Computed values

ordered In₀.₇₅Ga₀.₂₅As₀.₇₅Sb₀.₂₅ (No. 6); DFT-HSE06 (remark: doubtful: the step to a band edge, which was taken from another method's bands, may not hold here); calculated band gap: 0.0 eV
AuSScTe (No. 25); PET-OMAD-S (machine-learned potential); energy of formation: -0.9 eV per atom